* MoTaSi2As2 [No. 99]: WC electronic density of states near the Fermi level (within about 0.2 eV) 0.398 states/eV per atom
* ordered HfGa0.5Al0.5 [No. 225]: WC electronic density of states near the Fermi level (within about 0.2 eV) 1.067 states/eV per atom, mean magnitude of the group velocity on the Fermi surface 4.350 10⁵ m/s